At the r2SCAN-D4//ωB97X-D3(BJ) level, the gas-phase dissociative ionization e⁻ + Ru(acac)(CO)2 → Ru(acac)(CO)⁺ + CO + 2 e⁻ (acac: acetylacetonato) (remark: not checked against measurements) shows a thermochemical threshold energy at 0 K of 9.70 eV.

At the PBEsol on r2SCAN geometries level, slip by 1/2[1-11] on the (110) plane in Mo (space group No. 229) (biaxially stretched by 2% in the plane) (remark: not checked against measurements) shows a unstable stacking fault energy (relaxed only along the normal) of 1510 mJ/m².

According to r²SCAN, Tc on Hf's site in monoclinic HfO2 (space group P21/c) (net spin 2 μB at charge +1 and 3 μB at charge 0) (remark: the host also self-traps holes; from an extrapolated curve; such barriers missed their lab check, and real ones can be far lower) has a classical capture barrier from the configuration-coordinate curves (hole capture at charge 0) of 0.02 eV.

At the RPBE level, one P atom adsorbed on the Ta-terminated side of a clean θ-TaN(0001) slab (remark: not checked against measurements) shows an adsorption energy from the free atom (negative if bound) of -5.621 eV.

At the DD-r2SCAN level, Y substituting for Si in β-N4Si3 (space group No. 176) (total magnetization (μB): 1 for q = -2, 0 for q = -3, metastable minimum for q = -2) (remark: one charge is never the lowest (negative U)) shows a transition level above valence band (-2/-3) of 5.65 eV and a transition level below conduction band (-2/-3) of 1.30 eV.

At the r2SCAN+rVV10 level, the reaction Si-C + HF → Si-F + H-C of one molecule with one Si-C bond in hydrogenated amorphous silicon carbide (a-SiC:H, 42 at.% H, Si40C44H60 cell) (at one 1.92 Å bond picked as typical, with the attacked Si bonded to 4 C, and the leaving C to 2 H and 2 Si at angles of 103°, 109° and 120° to the bond, with the molecule beside it, before it reacts) (remark: the glass is a bond-switching model) shows a Bader charge of the attacked Si of 2.65 e, a Bader charge of the leaving C of -1.40 e, a Bader charge of the molecule's F of -0.80 e and a Bader charge of the transferred H of 0.66 e.

At the r²SCAN level, In-Ga-Zn-O in the amorphous phase, cation composition In:Ga:Zn = 4:2:3 (remark: a learned potential made the glass; sensitive to soft modes) shows an ionic part of the static dielectric constant of 9.4.

At the r²SCAN level, F on O's site in amorphous InGaZnO4 of low density (4.75 g/cm³) (mean over sites, Fermi level at the conduction band minimum, against ½F2 and ½O2) (remark: a learned potential made the glass; not checked against measurements) shows a formation energy (charge +1) of -0.79 eV.